{"compound": "NaLaBi2O6", "space_group": "R3", "method": "HSE06", "calculated band gap [eV]": 1.64}
{"compound": "potassium magnesium phosphide KMg₄P₃", "space_group": "R-3m", "method": "r2SCAN+D3(BJ)", "lowest optical phonon at the zone centre (negative if imaginary) [cm⁻¹]": 100.4, "mean electronic relative permittivity": 5.979, "long-wavelength refractive index (mean over directions)": 2.445}
{"compound": "Mg-Al-In compound MgAlIn₂", "space_group": "I-4m2", "system": "biaxially strained by +1.5% in the (001) plane", "method": "HSE06", "remark": "without LO-TO splitting", "highest zone-center phonon [cm⁻¹]": 191}
{"compound": "SnPbSSe", "space_group": "P2/m", "system": "biaxially strained by +1.6% in the (010) plane", "method": "HSE06", "volume [Å³ per atom]": 27.8}